The (110) surface of In2AsBi in I-42d (4.6 Å film) was studied in HSE06 hybrid DFT, where its theoretical bandgap equals 1.68 eV.
Within r2SCAN meta-GGA, the CoPt₂Ni₃(010) surface in Cm, monoclinic (film thickness 6.6 Å) is found to have a magnetization M of 0.95 μ_B/atom.
Within PET-OMat-S (machine-learned potential), Br substituting for I (site 2 of 4) in CdI3 in C2 (1 in 36) (remark: doubtful: it relaxed to a cell whose proportions differ from the given one's by over 8%) is found to have a substitution energy E_sub of 0.01 eV.
Within B1WC, In₇GaAs₅Sb₃ in Pm, monoclinic is found to have a theoretical occupied-unoccupied gap of 0.000 eV.